First-principles data

molybdenum disulphide (MoS<sub>2</sub>), struck Mo lattice atom, 2H, PKA with 6 S neighbours, 150 atoms, T = 0 K, r2SCAN+rVV10 lattice, direction [0.69 0.31 -1 -0.51], 31° from the closest bond vector, passing 1.2 Å from the S atom 2.1 Å ahead; r2SCAN molecular dynamics; maximum PKA displacement at a recoil energy of 6.91 eV 0.85 Å; maximum PKA displacement at a recoil energy of 11.9 eV 1.79 Å; maximum PKA displacement at a recoil energy of 14.3 eV 2.14 Å; maximum PKA displacement at a recoil energy of 17.2 eV 2.71 Å; maximum PKA displacement at a recoil energy of 20.6 eV 3.69 Å; maximum PKA displacement at a recoil energy of 22.6 eV 4.16 Å
aluminum arsenide (AlAs) [F-43m], struck As lattice atom, [-0.2 -1 -0.57] recoil in a 144-atom cell at 0 K, 4-fold Al coordination, launched 29° from the vector to a bonded neighbour, initial line of flight passing 1.2 Å from the Al atom 2.1 Å ahead; r2SCAN molecular dynamics; maximum PKA displacement at a recoil energy of 6.91 eV 1.43 Å; maximum PKA displacement at a recoil energy of 8.29 eV 1.66 Å; maximum PKA displacement at a recoil energy of 9.95 eV 1.96 Å; maximum PKA displacement at a recoil energy of 11.9 eV 2.40 Å; maximum PKA displacement at a recoil energy of 14.3 eV 3.11 Å; maximum PKA displacement at a recoil energy of 17.2 eV 3.52 Å
boron nitride (BN), struck B lattice atom, hexagonal BN structure, atom with 3 N neighbours, 192 atoms at 0 K, lattice from r2SCAN+rVV10, recoil direction [-0.46 -0.54 1 -0.4] (46° from a bond), passing 1.0 Å from the N atom 1.0 Å along the path; r2SCAN molecular dynamics; maximum PKA displacement at a recoil energy of 11.9 eV 1.32 Å; maximum PKA displacement at a recoil energy of 14.3 eV 1.57 Å; maximum PKA displacement at a recoil energy of 17.2 eV 1.93 Å; maximum PKA displacement at a recoil energy of 20.6 eV 2.65 Å; maximum PKA displacement at a recoil energy of 22.6 eV 3.00 Å; maximum PKA displacement at a recoil energy of 24.8 eV 4.15 Å
tungsten diselenide (WSe<sub>2</sub>), struck W lattice atom, 2H, PKA with 6 Se neighbours, 150 atoms, T = 0 K, r2SCAN+rVV10 lattice, ≈3° from the reverse of one bond vector, 42° from the closest bond vector, θ<sub>c</sub> = 47°, passing 1.4 Å from the Se atom 3.9 Å ahead; r2SCAN molecular dynamics; maximum PKA displacement at a recoil energy of 6.91 eV 0.91 Å; maximum PKA displacement at a recoil energy of 11.9 eV 1.80 Å; maximum PKA displacement at a recoil energy of 14.3 eV 1.97 Å; maximum PKA displacement at a recoil energy of 17.2 eV 2.17 Å; maximum PKA displacement at a recoil energy of 20.6 eV 2.45 Å; maximum PKA displacement at a recoil energy of 22.6 eV 2.72 Å
IGZO (InGaZnO<sub>4</sub>), struck O lattice atom, layered, Ga/Zn-ordered structure, axes b < a < c, bonded to 3 In and 1 Zn, 182-atom cell at 0 K, kicked along [0.04 1 0.49], 31° from pointing at a bonded neighbour, on a line that passes 1.1 Å from the O atom 2.6 Å ahead; r2SCAN molecular dynamics (remark: may be off, as a trajectory didn't conserve energy well); maximum PKA displacement at a recoil energy of 18.8 eV 2.96 Å; maximum PKA displacement at a recoil energy of 20.6 eV 3.94 Å
SiC [P63mc], recoiling C atom, 4H polytype, on one of the polytype's inequivalent sites, bonded to 4 Si, 192-atom cell at 0 K, kicked about 3° off [0001], 68° from pointing at a bonded neighbour, on a line that passes 0.2 Å from the Si atom 3.1 Å ahead; r2SCAN molecular dynamics; maximum PKA displacement at a recoil energy of 35.7 eV 2.09 Å; maximum PKA displacement at a recoil energy of 42.8 eV 2.16 Å; maximum PKA displacement at a recoil energy of 51.4 eV 2.22 Å; maximum PKA displacement at a recoil energy of 61.6 eV 2.28 Å; maximum PKA displacement at a recoil energy of 74 eV 2.34 Å; maximum PKA displacement at a recoil energy of 88.7 eV 2.65 Å